transition-state theory with Eckart tunneling on ωB97M-V//ωB97X-D3(BJ) gives the gas-phase silylation reaction RuCl2(CO)3 + Si2H6 → Ru(SiH3)Cl(CO)3 + SiH3Cl (remark: not checked against measurements; overstated, as the saddle lies below the reactants) a base-10 logarithm of the high-pressure-limit probability of reaction per collision at 100 °C of -1.8, a base-10 logarithm of the high-pressure-limit probability of reaction per collision at 200 °C of -2.7, a base-10 logarithm of the high-pressure-limit probability of reaction per collision at 300 °C of -3.3 and a base-10 logarithm of the high-pressure-limit probability of reaction per collision at 400 °C of -3.8.
transition-state theory with Eckart tunneling on ωB97M-V//ωB97X-D3(BJ) gives the gas-phase abstraction Ir(EtCp)(cod) + CH3 → Ir(cyclo[C(CHCH3)CHCHCHCH])(cod) + CH4 (cod: 1,5-cyclooctadiene) (remark: not checked against measurements) a base-10 logarithm of the high-pressure-limit probability of reaction per collision at 100 °C of -9.0, a base-10 logarithm of the high-pressure-limit probability of reaction per collision at 200 °C of -8.1, a base-10 logarithm of the high-pressure-limit probability of reaction per collision at 300 °C of -7.5 and a base-10 logarithm of the high-pressure-limit probability of reaction per collision at 400 °C of -7.0.
transition-state theory on ωB97M-V//r2SCAN+rVV10 gives the reaction O-H* + MoCl5 → O-MoCl4* + HCl on amorphous HfO2 with 6.7×10¹⁴ OH/cm² (1.19 nm² cell, gas at 10 Pa) (remark: r2SCAN+rVV10 missed its lab check on sticking probabilities; one patch of a glass that a learned potential made; the saddle may be that of another motion; with estimated vibrations) a decadic logarithm of the reaction probability per incident molecule at 250 °C of 0.0.
transition-state theory with Eckart tunneling on ωB97M-V//ωB97X-D3(BJ) gives the gas-phase abstraction Mo((CH3)3CN)2(N(CH3)2)2 + H → Mo(CH3C(CH2)(CH3)N)((CH3)3CN)(N(CH3)2)2 + H2 (remark: not checked against measurements) a base-10 logarithm of the high-pressure-limit probability of reaction per collision at 100 °C of -7.4, a base-10 logarithm of the high-pressure-limit probability of reaction per collision at 200 °C of -6.3, a base-10 logarithm of the high-pressure-limit probability of reaction per collision at 300 °C of -5.6 and a base-10 logarithm of the high-pressure-limit probability of reaction per collision at 400 °C of -5.0.
transition-state theory with Eckart tunneling on ωB97M-V//ωB97X-D3(BJ) gives the gas-phase reaction ZrCl4 + CH3OH → Zr(CH3O)Cl3 + HCl (remark: this method missed its lab check on rates) a base-10 logarithm of the high-pressure-limit probability of reaction per collision at 100 °C of -4.7, a base-10 logarithm of the high-pressure-limit probability of reaction per collision at 200 °C of -4.6, a base-10 logarithm of the high-pressure-limit probability of reaction per collision at 300 °C of -4.6 and a base-10 logarithm of the high-pressure-limit probability of reaction per collision at 400 °C of -4.6.
transition-state theory with Eckart tunneling on ωB97M-V//ωB97X-D3(BJ) predicts that the gas-phase oxidative addition Ir(acac)(CO) + CH3CH2I → Ir(C2H5)(acac)I(CO) (acac: acetylacetonate) (remark: this method missed its lab check on rates; overstated, as the saddle lies below the reactants; may be far slower at low pressure; backside and radical paths weren't searched) has a base-10 logarithm of the high-pressure-limit probability of reaction per collision at 100 °C of -0.1, a base-10 logarithm of the high-pressure-limit probability of reaction per collision at 200 °C of -0.8, a base-10 logarithm of the high-pressure-limit probability of reaction per collision at 300 °C of -1.6 and a base-10 logarithm of the high-pressure-limit probability of reaction per collision at 400 °C of -2.3.
transition-state theory with Eckart tunneling on ωB97M-V//ωB97X-D3(BJ) gives the gas-phase reaction Si(CH3)2(N(CH3)2)2 + Si(OCH3)(OSiH3)3 → Si(CH3)2(OCH3)(N(CH3)2) + Si(OSiH3)3(N(CH3)2) (second reactant: a molecular model of a methoxy group; surface modeled: silica) (remark: not checked against measurements; part of the path wasn't followed, so the barrier may be higher) a base-10 logarithm of the high-pressure-limit probability of reaction per collision at 100 °C of -20.6, a base-10 logarithm of the high-pressure-limit probability of reaction per collision at 200 °C of -18.4, a base-10 logarithm of the high-pressure-limit probability of reaction per collision at 300 °C of -16.9 and a base-10 logarithm of the high-pressure-limit probability of reaction per collision at 400 °C of -15.8.
transition-state theory on r2SCAN+rVV10 gives the reaction SiH2(NEt2)2 → SiH(NEt2)2* + H* (SiH2(NEt2)2 = bis(diethylamino)silane) on clean (0001) facet of Ru (1.57 nm² cell, gas at 10 Pa) (remark: this method missed its lab check on sticking probabilities; an upper limit; no saddle was found) a decadic logarithm of the reaction probability per incident molecule at 250 °C of 0.0.
transition-state theory with Eckart tunneling on ωB97M-V//ωB97X-D3(BJ) predicts that the gas-phase abstraction Ir(MeCp)(cod) + OH → Ir(cyclo[C(CH2)CHCHCHCH])(cod) + H2O (cod: 1,5-cyclooctadiene) (remark: not checked against measurements; overstated, as the saddle lies below the reactants) has a base-10 logarithm of the high-pressure-limit probability of reaction per collision at 100 °C of -2.9, a base-10 logarithm of the high-pressure-limit probability of reaction per collision at 200 °C of -3.3, a base-10 logarithm of the high-pressure-limit probability of reaction per collision at 300 °C of -3.5 and a base-10 logarithm of the high-pressure-limit probability of reaction per collision at 400 °C of -3.6.
transition-state theory on r2SCAN+rVV10 predicts that the reaction O-H* + SiMe3(NMe2) → O-SiMe3* + HNMe2 (SiMe3(NMe2) = (dimethylamino)trimethylsilane) on a-WO3 with 4.1 OH/nm² (W native oxide model) (1.46 nm² cell, gas at 10 Pa) (remark: this method missed its lab check on sticking probabilities; a higher saddle may lie on the way; a lower path may exist; no saddle was found; one patch of a glass that a learned potential made; with estimated vibrations) has a decadic logarithm of the reaction probability per incident molecule at 250 °C of 0.0.
transition-state theory with Eckart tunneling on ωB97M-V//ωB97X-D3(BJ) gives the gas-phase silylation Ru(acac)2(CO)2 + Si2H6 → Ru(SiH3)(acac)(CO)2 + SiH3OC(CH3)(CHC(CH3)(O)) (acac: acetylacetonate) (remark: not checked against measurements; part of the path wasn't followed, so the barrier may be higher; a far lower saddle may exist) a base-10 logarithm of the high-pressure-limit probability of reaction per collision at 100 °C of -24.5, a base-10 logarithm of the high-pressure-limit probability of reaction per collision at 200 °C of -20.6, a base-10 logarithm of the high-pressure-limit probability of reaction per collision at 300 °C of -18.0 and a base-10 logarithm of the high-pressure-limit probability of reaction per collision at 400 °C of -16.1.
transition-state theory with Eckart tunneling on ωB97M-V//ωB97X-D3(BJ) gives the bimolecular gas-phase exchange WOCl4 + SiH(CH3)3 → WH(O)Cl3 + SiCl(CH3)3 (remark: not checked against measurements) a base-10 logarithm of the high-pressure-limit probability of reaction per collision at 100 °C of -12.3, a base-10 logarithm of the high-pressure-limit probability of reaction per collision at 200 °C of -10.9, a base-10 logarithm of the high-pressure-limit probability of reaction per collision at 300 °C of -10.0 and a base-10 logarithm of the high-pressure-limit probability of reaction per collision at 400 °C of -9.3.